Simulation summary

crystal	space group	method	result
MoFe$_{3}$Pt$_{4}$	Pmma, No. 51	r²SCAN	magnetization 0.97 T; spin polarisation P(E$_{F}$) -30 %
K4AmO4	C2/m	r²SCAN	magnetization 0.33 T